First-principles data

## TaW5 (Cmmm, #65), -3.6% uniaxial strain along [001]
HSE06 results
lowest optical phonon at the zone centre (negative if imaginary): 149.1 cm⁻¹

## TaW3N4 (Cmm2, #35)
SevenNet-l3i5 (machine-learned potential) results
lowest optical phonon at the zone centre (negative if imaginary): 52.14 cm⁻¹

## MgPd5 (Cmmm, #65), at 1.5 GPa
HSE06 results
lowest optical phonon at the zone centre (negative if imaginary): 114.5 cm⁻¹

## half-Heusler ZrCoAs, -2.4% biaxial strain in the (001) plane
PBEsol results
lowest optical phonon at the zone centre (negative if imaginary): 211.3 cm⁻¹
mean lattice thermal conductivity at 300 K: 24.33 W/(m K)
lattice thermal conductivity across the c axis at 300 K: 25.06 W/(m K)
lattice thermal conductivity along the c axis at 300 K: 22.87 W/(m K)
mean lattice thermal conductivity at 300 K with a single isotope of each element: 25.07 W/(m K)

## Hf2W2N3 (Imm2, #44)
PBEsol results
lowest optical phonon at the zone centre (negative if imaginary): 100.1 cm⁻¹
electron-phonon coupling constant λ: 1.052
electrons' mean free path at 300 K: 2.122 nm

## Al4P2AsSb (Amm2), -0.75% biaxial strain in the (001) plane
r2SCAN results
lowest optical phonon at the zone centre (negative if imaginary): 62.79 cm⁻¹
mean lattice thermal conductivity at 300 K: 41.14 W/(m K)
mean lattice thermal conductivity at 300 K with a single isotope of each element: 41.91 W/(m K)

## ScZn2 (P6/mmm, #191)
LDA results
lowest optical phonon at the zone centre (negative if imaginary): 119.4 cm⁻¹

## Pt3Al (Pm-3m, #221), -3.6% biaxial strain in the (001) plane, other dimensions held
PBEsol results
lowest optical phonon at the zone centre (negative if imaginary): 122.4 cm⁻¹

## BeZnSe2 (Pmn2_1, #31)
PBEsol results
lowest optical phonon at the zone centre (negative if imaginary): 68.25 cm⁻¹
mean lattice thermal conductivity at 300 K: 17.84 W/(m K)
mean lattice thermal conductivity at 300 K with a single isotope of each element: 19.18 W/(m K)

## Co2HfSi2 (I4/mmm), +1.2% shear strain between [100] and [001]
HISS results
lowest optical phonon at the zone centre (negative if imaginary): 143.5 cm⁻¹

## Ta2NiIrPt2Zn2 (C222, #21), +0.8% biaxial strain in the (001) plane
CHGNet 0.3.0 (machine-learned potential) results
lowest optical phonon at the zone centre (negative if imaginary): -31.12 cm⁻¹

## In3Ga5P2As6 (R3m, #160), -0.8% biaxial strain in the (0001) plane
PBEsol results
lowest optical phonon at the zone centre (negative if imaginary): 25.65 cm⁻¹